Simulation summary

Q: What does DFT (PBEsol) give for Cs3Rb3ZnHg2Te3 (Imm2)?
A: The formation energy is -0.6 eV/atom.

Q: What does DFT (PBEsol) give for Sn3Ge3Pb4 (R3m) (remark: without LO-TO splitting)?
A: The highest Γ-point phonon frequency is 200 cm-1.

Task: estimate the DFT (r2SCAN) result for Na2LiTlI4 (Cmmm) (+1% biaxial strain in the (010) plane).
Answer: lattice parameter a 9.435 Å, lattice constant b 12.97 Å, c-axis length 4.588 Å, mass per unit volume 4.524 g cm⁻³, average distance from each atom to its closest neighbor 3.162 Å and minimum distance from Tl to its nearest neighbors 3.445 Å

Task: estimate the DFT (r2SCAN) result for Mg3Nb2O8 (C2/m) (-1.5% uniaxial strain along [001]).
Answer: lowest zone-center optical phonon frequency (negative if imaginary) 124.8 cm-1

Q: What does DFT-LDA give for Pb2CdI6 (P-31m) (remark: without LO-TO splitting)?
A: The highest Γ-point phonon frequency is 128 cm-1.

Q: What does r2SCAN+D3(BJ) give for Zr4Se3S5 (Cm)?
A: The electron band mass is 0.61 m₀.

Q: What does r2SCAN+SOC give for Ru5Pt3 (Amm2)?
A: The mean atomic volume is 14 Å³ per atom.

Task: estimate the DFT (PBEsol) result for ScRhCuAu (Pmmm) (remark: without LO-TO splitting).
Answer: highest Γ-point phonon frequency 244 cm-1